Calculated properties

Q: What does the Bethe-Salpeter equation (on r2SCAN's bands, from G0W0's gap) give for spinel ZnGa2O4?
A: The computed photon energy of the first bright exciton (counted from G0W0's gap) is 5.08 eV.

Task: estimate the the Bethe-Salpeter equation (on r2SCAN's bands, from G0W0's gap) result for SnO(SO4) (C2/c, No. 15).
Answer: computed photon energy of the first bright exciton (counted from G0W0's gap) 5.28 eV

Q: What does the Bethe-Salpeter equation (on r2SCAN's bands, from G0W0's gap) give for CaMg2N2 (P-3m1, No. 164) (gap: G0W0)?
A: The computed photon energy of the first bright exciton (counted from G0W0's gap) is 3.64 eV.

Q: What does the Bethe-Salpeter equation (on r2SCAN's bands, from G0W0's gap) give for polar orthorhombic ZrO2?
A: The computed photon energy of the first bright exciton (counted from G0W0's gap) is 5.43 eV.

Q: What does the Bethe-Salpeter equation (on r2SCAN's bands, from G0W0's gap) give for beta-Al2TiO5?
A: The computed photon energy of the first bright exciton (counted from G0W0's gap) is 4.67 eV.

Task: estimate the the Bethe-Salpeter equation (on r2SCAN's bands, from G0W0's gap) result for double perovskite Cs2NaScCl6 (Fm-3m).
Answer: computed photon energy of the first bright exciton (counted from G0W0's gap) 5.90 eV

Task: estimate the the Bethe-Salpeter equation (on r2SCAN's bands, from G0W0's gap) result for (CH9N6)(C2H3O2N6) (P-1, No. 2).
Answer: computed photon energy of the first bright exciton (counted from G0W0's gap) 4.96 eV

Task: estimate the the Bethe-Salpeter equation (on r2SCAN's bands, from G0W0's gap) result for Ba2ZnGe2O7 (P-421m).
Answer: computed photon energy of the first bright exciton (counted from G0W0's gap) 5.52 eV